Simulation summary

compound, space group, case, functional, remark, result
zinc-blende GeC, F-43m, "neutral C interstitial, 54-atom cell", DFT-PBE, doubtful, net spin magnetisation per cell 2 μB
In3Ga4As7, #8, "neutral As-site vacancy (site 1 of 7), 42-atom simulation cell", DFT-PBEsol, "doubtful: the moment doesn't fit the electron count, so bands are partly filled on this k-mesh", net spin magnetisation per cell 0.553 μB; maximum spin magnetic moment on a single atom 0.103 μB